crystal, symmetry, system, theory, result, measured
Ti2CSn MAX phase, -, -, PET-OMat-S (machine-learned potential), formation energy from the elements -0.76 eV/atom, -
GeSi2O6, "C2, monoclinic", -, GW (G₀W₀@PBEsol), calculated lowest direct bandgap 7.875 eV, -
stannic fluoride, "I4/mmm, tetragonal", -0.8% (001) biaxial strain, r2SCAN+D3(BJ), cell length a 4.040 Å; c-axis length 7.706 Å; density 5.142 g/cm^3; ⟨d_NN⟩ 1.949 Å; longest F–neighbour distance in the first coordination sphere 2.020 Å; ε_zz (z normal to the (001) plane) 0.054 %, "unstrained SnF4 (SnF4 type, I4/mmm): a = 4.048, c = 7.93 Å; unstrained SnF4 (tetragonal, I4/mmm): density = 4.78 g/cm³ (298 K)"
Ga2AlAs3, "P3m1, trigonal", -0.8% (10-10) biaxial strain, PBE+D4, ΔE vs. the undeformed cell 1.360 meV/atom; average in-plane stress (tensile positive) -1.200 GPa, -